DFT results

Al3GaO6 (R3), at 4 GPa | PBEsol | frequency of the lowest Γ-point optical mode (negative values denote imaginary frequencies) 219.4 cm-1 | mean high-frequency relative permittivity 3.493 | zero-frequency electronic refractive index (directional average) 1.869 | optical anisotropy Δn (ne − no) -0.017
rhombohedral PbZnS2 (#166) | PET-OMat-S (machine-learned potential) | frequency of the lowest Γ-point optical mode (negative values denote imaginary frequencies) -69.49 cm-1
Ni2AlFe (P4/mmm) | PET-OMat-S (machine-learned potential) | frequency of the lowest Γ-point optical mode (negative values denote imaginary frequencies) 157.8 cm-1
GaSe, sheet, +0.75% biaxial strain in its plane | PET-OMat-S (machine-learned potential) | frequency of the lowest Γ-point optical mode (negative values denote imaginary frequencies) 52.75 cm-1
monoclinic SnSi2O6 (#15) | PBEsol | frequency of the lowest Γ-point optical mode (negative values denote imaginary frequencies) 117.2 cm-1 | mean high-frequency relative permittivity 3.102 | zero-frequency electronic refractive index (directional average) 1.761
tetragonal InGa2B2N5 (#119) | PBEsol | frequency of the lowest Γ-point optical mode (negative values denote imaginary frequencies) 97.08 cm-1 | mean high-frequency relative permittivity 6.351 | zero-frequency electronic refractive index (directional average) 2.520
tantalum(IV) sulfide, atomically thin sheet, under an in-plane biaxial strain of +4% | PBE | frequency of the lowest Γ-point optical mode (negative values denote imaginary frequencies) 193.3 cm-1
titanium(IV) sulfide, atomically thin sheet | WC | frequency of the lowest Γ-point optical mode (negative values denote imaginary frequencies) 162.3 cm-1